Calculated properties

| Compound | Space group | Theory | Bulk modulus B_0 [GPa] |
|---|---|---|---|
| Rh₂Cs₂Se₃S | Cm | MACE-MPA-0 (machine-learned potential) | 50 |